At the optB88-vdW//rev-vdW-DF2 level, N2 adsorbed on Ir(111) precovered with 2.5 Me-amd per nm² (1.61 nm² cell, Me-amd: N,N'-dimethylacetamidinate) (remark: the same calculation in rev-vdW-DF2 missed its lab check on clean surfaces; the clean surface's cell may differ in width) shows a ΔΔE_ads vs. clean surface (positive = weaker binding) of -0.02 eV.
According to HSE06 + one-dimensional multiphonon theory, a C–vacancy defect pair (C_O–V_O) in alpha-Al2O3 (net spin 1 μB at charge +3 and 0 μB at charge +2) (remark: it has rearranged away from the named sites; one charge is never the lowest (negative U); the repulsion is overstated; such values missed their lab check badly, and real capture can be far faster) has a direct nonradiative multiphonon hole capture cross section at room temperature, initial charge state +2 of 3.7e-22 cm², a direct nonradiative multiphonon hole capture cross section at T = 150 K, initial charge state +2 of 8.5e-24 cm², a direct nonradiative multiphonon hole capture cross section at T = 450 K, initial charge state +2 of 2.4e-21 cm², a hole capture coefficient Cp at room temperature by direct multiphonon capture, initial charge state +2 of 3e-15 cm³/s and an activation energy of the hole capture cross section near 300 K for charge state +2 of 0.13 eV.
At the rev-vdW-DF2//r2SCAN+rVV10 level, the etch step (*As)2(*AsBr)InBr → the surface without it + InBr(g) (InBr leaving; once the site has reacted with 1 Br2) on bare InAs(110) (1.57 nm² cell) (remark: not checked against measurements; the products lie above the transition state; the saddle covers only part of the step) shows an activation energy of 1.58 eV and an overall energy barrier, desorption included (largest energy rise from any state to any later state) of 1.80 eV.
According to r2SCAN+rVV10, praseodymium-doped ZrO2 in the polar Pca2_1 phase, Pr on 12.5% of cation sites with compensating V_O on 3.12% of O sites (stress-free, one quasi-random Zr28Pr4O62 cell, single domain, axis 1 the long one and 3 along the polarization as counted from fluorite) (remark: not checked against measurements; the polar phase is strongly distorted) has a stress-form piezoelectric constant (e33) of -0.18 C/m2, a stress-form piezoelectric constant (e31) of 0.00 C/m2, a stress-form piezoelectric constant (e32) of -0.60 C/m2, a stress-form piezoelectric constant (e15) of 0.21 C/m2 and a stress-form piezoelectric constant (e24) of 0.82 C/m2.
At the r2SCAN+rVV10 level, a Zr atom (bonded to 4 N, and to 2 Ge of the surface) of intact adsorbed Zr(NMe2)4 on clean Ge(100)-p(2×2) with buckled dimers (coverage 0.78 per nm²) shows a d_min(Zr–N) of 2.05 Å, a length of the longest zirconium–nitrogen bond of 2.37 Å, a shortest adsorbate–surface Zr–Ge distance of 3.11 Å, a max. Zr-Ge bond length (adsorbate-substrate) of 3.12 Å and a height z (z = 0 at the top heavy atom of the adsorbate-free surface) of 1.9 Å.
According to DFT-r2SCAN, Ni substituting for Al at the coincidence interface of RuAl(110) with O-terminated α-quartz SiO2(0001) (one solute atom per 1.26 nm², matched at 10:6 surface cells, rotated by 0°, SiO2 strained by 1.1% and -1%) (remark: not checked against measurements; an idealized interface, with no sites tried inside the SiO2; the partner has distorted; the host has moments that may be an artifact; the interface was relaxed in a higher electronic state) has an energy of the solute at its most stable segregation site minus that on a substitutional site in bulk RuAl of -0.37 eV.
At the harmonic transition-state theory on RPBE//rev-vdW-DF2 level, Cl transfer to the surface (SiCl2* → SiCl* + Cl*) on the Si-terminated Mo3Si(110) slab with a preadsorbed C layer of 8.9 atoms nm⁻² (1.35 nm² cell) (remark: the surface itself rearranges; an adsorbed state may be short-lived; the saddle has no imaginary mode on a rigid slab; may include a further rebuilding of the surface) shows a log10 k_fwd (s⁻¹) at 200 °C of 9.8, a log10 k_fwd (s⁻¹) at 300 °C of 10.4 and a log10 k_fwd (s⁻¹) at 400 °C of 10.8.
At the ωB97M-V/SMD//B3LYP-D4 level, H3O⁺-mediated Si–N hydrolysis in the SiN_x cluster model SiF3-N(SiH3)2 in aqueous acid (1 further explicit water, etchant at 1 mol/L, associative path) (remark: this method missed its lab check; with so few waters the separated reactants lie too high, so the etchant seems too reactive) shows a free energy of the pre-reaction complex with respect to the isolated reactants at 25 °C of 32.2 kJ mol⁻¹, a G(TS1) − G(separated reactants) for Si–O formation at 25 °C of 83.2 kJ mol⁻¹, a ΔG of the first intermediate (adduct) vs. separated reactants at 25 °C of 74.7 kJ mol⁻¹, a relative free energy of the second transition structure (H transfer) at 25 °C, with the sum of the isolated reactants set to zero of 86.5 kJ mol⁻¹, a ΔG(separated reactants → adduct Int2) at 25 °C of 38.4 kJ mol⁻¹ and a G(TS3, Si-N breaking + H transfer) − G(separated reactants) at 25 °C of 55.7 kJ mol⁻¹.
At the PBEsol on HSE06 geometries level, a Be–Y defect pair (Be_Al–Y_Al) in AlN (charge 0, spin 1/2, about C1 symmetry) shows a summed spin population Σρ(Al) of 0.03 electrons, a summed spin population Σρ(Be) of 0.00 electrons, a summed spin population Σρ(N) of 0.92 electrons and a summed spin population Σρ(Y) of 0.05 electrons.
At the r2SCAN ΔSCF on r2SCAN+rVV10 geometries level, an N atom (bonded to 2 H and C, and to Si of the surface; donating an H bond to N) of intact adsorbed aniline on a-Si3N4 carrying 4.3 F and 4.3 NH per square nanometre (coverage 0.86 per nm²) (remark: its lab check passed, but had no case like this; one small patch, and a learned potential made the glass; the surface is metastable, as it has a lower form) shows a N 1s core ionization energy (relative to the vacuum level of the surface with no adsorbate, calibrated using one experimental peak) of 405.57 eV, a ΔBE(N 1s) vs. the substrate peak of 2.75 eV, an initial-state part of BE(N 1s) − BE(substrate N 1s) of 2.08 eV and a screening component of the substrate-referenced nitrogen 1s binding-energy shift of 0.67 eV.
According to BEEF-vdW on rescaled rev-vdW-DF2 geometries, subsurface interstitial H under the N-terminated ε-TaN(10-11) surface (the most weakly bound atom of an adsorbed layer of 9.5 H atoms/nm² (8 per cell), with the others left on the surface, most stable site up to 2.15 Å deep) (remark: the same calculation in rev-vdW-DF2 missed its lab check on pure metals) has a ΔE vs. H(ads) of 0.90 eV.
According to transition-state theory on HSE06//r2SCAN+rVV10 with r2SCAN+rVV10's prefactor, a single In adatom on the bare wurtzite ZnO(10-10) surface (remark: the same calculation in r2SCAN+rVV10 missed its lab check on barriers; the program warned about an electronic state; only a scale, as the barrier is under 3 kT) has a rate constant k_hop(250 °C) per path, easiest direction of 9.6e+10 s⁻¹ and a rate constant k_hop(400 °C) per path, easiest direction of 1.8e+11 s⁻¹.
At the DFT-r2SCAN level, an O atom (bonded to 3 In and 1 Zn; 3.74 Å from the defect) at interstitial H (charge -1; as H on metal; nearest metals In at 1.8 Å, Zn at 1.9 Å, In at 2.8 Å, Zn at 2.9 Å and In at 2.9 Å) in amorphous In-Zn oxide (In:Zn = 5:1) (remark: not checked against measurements; a learned potential made the glass; usually not the lowest form at this charge; without the cell's charged background, about 0.2 eV higher per unit of positive charge; with the core hole its sign may differ) shows an O 1s binding energy shift without final-state effects, relative to the O average in the defect-free film of -0.17 eV and a change in the atom's initial-state O 1s binding energy on introducing the defect of 0.00 eV.
According to DFT-HSE06, a Rh substitutional on Ga in InGaZnO4 [P2/m] (Ga and Zn ordered in rows, charge 0, spin 1, about Cs symmetry, nucleus: Rh with 5 O at 2.01 to 2.05 Å, part of the defect and with the most spin) has a Voronoi atomic spin population ρ of 1.477 electrons, a net s-electron spin within the atom's projector augmented-wave sphere of 0.002 electrons, an integrated p spin density inside the atomic PAW sphere of 0.031 electrons, an atomic d spin population ρd (PAW sphere) of 1.369 electrons and an atomic f spin population ρf (PAW sphere) of 0.001 electrons.
According to r2SCAN+rVV10, an antiparallel bilayer of GaSe-type AlSe on ZrS2 sliding from AbC AccA to AbC BaaB stacking (sites lettered from the bottom, anions in capitals, strained to a common lattice) (remark: not checked against measurements) has an a of 3.710 Å, an ε_biax(ZrS2 layer) of 0.90 %, a biaxial strain of the GaSe-type AlSe layer of -0.84 %, a change in the electrostatic potential discontinuity, top-side minus bottom-side vacuum of -41.1 mV, a switchable P_2D (half the absolute change in vertical dipole per area) of 0.182 pC/m and an interlayer binding energy (in AbC AccA stacking) of 15.71 meV/Å².
At the rev-vdW-DF2 on r2SCAN+rVV10 geometries level, the reaction Si-Si + H2 → Si-H + H-Si of one molecule with one Si-Si bond in SiOₓ glass (x = 1.75, simulated as Si40O70) (at one 2.35 Å bond picked as typical, with the attacked Si bonded to 3 O and 1 Si, and the leaving Si to 3 O and 1 Si at angles of 105°, 112° and 116° to the bond) (remark: not checked against measurements; the glass is a bond-switching model) shows an energy of the pre-reaction complex relative to the gas-phase molecule and the bare glass of -0.09 eV.